Computed values

formula  functional  remark  formation energy relative to CH4(g) and H2(g) [eV]
CH3CH2CH2CH2/Ir(100)  rev-vdW-DF2  this method missed its lab check  1.65